Ra2Sn (space group Fm-3m), (111) surface, 4.9 Å film by HSE06 → electron affinity 2.11 eV
Hf2ZrS4Se2, two-dimensional structure by r2SCAN → electron affinity 5.08 eV
SrMg2I6, two-dimensional structure by HSE06 → electron affinity 2.58 eV
AgCd2AlSe4 (space group I-42m), (100) surface, 6.0 Å film by PBEsol → electron affinity 4.50 eV
Sn2PtS5Se, neutral V_S (site 3 of 5) in a sheet, calculated in a cell of 27 atoms by LDA (remark: doubtful) → electron affinity 4.89 eV
TlCdInBr6, (11-20) film, about 10 Å thick by EV93 → electron affinity 3.55 eV
Mg2CdZnO4(010) slab (space group Cm), film thickness 6.7 Å by HSE06 → electron affinity 3.32 eV
Ra2TeH2, (101) film, about 8 Å thick (on the ordered crystal's own axes), with Cl for the outermost H by r2SCAN → electron affinity 0.90 eV